compound  symmetry  method  remark  top optical phonon [cm⁻¹]
TiMn2  I4/mmm  HSE06  without LO-TO splitting  376
CdCu2GeTe2Se2  C2, no. 5  r²SCAN  without LO-TO splitting  245